Simulation summary

Q: What does r2SCAN+rVV10 give for tetragonal Al₂Te₅ (space group I4/m)?
A: The aluminum phonon band centre is 271 cm⁻¹ and the tellurium phonon band centre is 98 cm⁻¹.

Q: What does r2SCAN+U give for MnSi(BO3)2 (space group R-3)?
A: The manganese phonon band centre is 179 cm⁻¹, the silicon phonon band centre is 496 cm⁻¹, the boron phonon band centre is 915 cm⁻¹ and the oxygen phonon band centre is 572 cm⁻¹.

Q: What does r2SCAN give for Ag6ZrF12 (space group R-3)?
A: The silver phonon band centre is 99 cm⁻¹, the zirconium phonon band centre is 223 cm⁻¹ and the fluorine phonon band centre is 215 cm⁻¹.

Q: What does r2SCAN give for Zr5Sb3As (space group P63/mcm)?
A: The zirconium phonon band centre is 150 cm⁻¹, the antimony phonon band centre is 134 cm⁻¹ and the arsenic phonon band centre is 182 cm⁻¹.